HfSnO4 in P21/c; r²SCAN; formation energy: -2.87 eV/atom
ordered Ge$_{0.5}$Si$_{0.5}$O$_2$ in Cmmm; vdW-DF-cx; formation energy: -2.21 eV/atom
Si$_2$TiV in Immm; PET-OMat-S (machine-learned potential); formation energy: -0.42 eV/atom
Al$_2$As$_3$In$_4$P$_2$Sb in P1; PBE; formation energy: -0.28 eV/atom
HfS$_4$Sn in Imma; r²SCAN (remark: doubtful: it includes the strain energy of another functional's geometry); formation energy: -1.12 eV/atom
In$_2$Se$_2$Te$_2$Zn in Fmm2; r²SCAN; formation energy: -0.61 eV/atom
Sr2ScVO6 in I4/m; LAK (remark: doubtful: it includes the strain energy of another functional's geometry); formation energy: -3.30 eV/atom
Al$_5$N$_6$Y in C2/m; LDA (remark: doubtful: it includes the strain energy of another functional's geometry); formation energy: -1.73 eV/atom
AsGaIn$_2$P$_2$ in Cc; PBEsol; formation energy: -0.25 eV/atom
AsBiCsPdRb in Amm2; PBE; formation energy: -0.45 eV/atom
GeSe$_4$Sn$_2$Te$_2$, free-standing 2D crystal; PET-MAD-S 1.6 (machine-learned potential); formation energy: -0.18 eV/atom
AlAs$_5$Ga$_2$In$_2$ in R3m; r²SCAN (remark: doubtful: it includes the strain energy of another functional's geometry); formation energy: -0.44 eV/atom